DFT results

The etch step (*O)3Si(OH) + HF(g) + NH3(g) → (*O)2SiF(OH) + *OH + NH3(g) (HF breaking the Si-O back bond, with NH3 as the proton's relay) on amorphous SiO2 with 1.4 free OH per nm² (at the Si that starts bonded to O at 1.62, O at 1.64, O at 1.64 and O at 1.66 Å, whose 1.66 Å bond breaks, 1.45 nm² cell) was studied in RPBE//r2SCAN+rVV10 (remark: r2SCAN+rVV10 missed its lab check on barriers; a higher saddle may lie on the way; one patch of a glass that a learned potential made; one site of one small amorphous model; the barrier may be largely the molecule's release from another site; the saddle may be that of another motion; the surface is metastable, as it has a lower form), where its activation energy E_a with respect to the adsorbed reactant state equals 1.37 eV, its transition state energy E_TS referenced to the free reactants equals 0.22 eV and its reverse barrier from the adsorbed products equals 2.25 eV.